Simulation summary

With LAK on r2SCAN geometries, we obtain for an O atom (neighbours Zn at 1.98 Å (which has 4 O), In at 2.05 Å (4 O), In at 2.11 Å (5 O); 2.74 Å from the defect) at an O vacancy (charge +1; the missing O was bonded to 1 In and 2 Ga; nearest metals Ga at 1.7 Å, In at 1.8 Å, Ga at 2.5 Å, Zn at 3.4 Å and In at 3.4 Å) in amorphous InGaZnO₄ with a low mass density of 5.53 g cm⁻³ (remark: not checked against measurements; a learned potential made the glass; this form is never the stable one in HSE06) an isotropic ¹⁷O hyperfine coupling of -45.7 MHz, a principal ¹⁷O hyperfine value (smallest in size) of -29.7 MHz, a principal ¹⁷O hyperfine value (middle in size) of -30.0 MHz and a principal ¹⁷O hyperfine value (largest in size) of -77.3 MHz.